First-principles data

[r2SCAN ΔSCF] 2H-MoS2 [P63/mmc], F on S's site, 2H polytype, at the measured lattice, charge -1, atom: Mo with 1 F at 2.16 Å and 5 S at 2.39 to 2.41 Å, 2.2 Å from the defect (remark: such values missed their lab check, which had only other elements): Mo 3d core-level binding energy shift from the defect-free crystal = -0.33 eV, initial-state term of ΔEB(Mo 3d) (defective minus perfect crystal) = -0.22 eV, final-state contribution to the Mo 3d core-level shift relative to the perfect crystal = -0.11 eV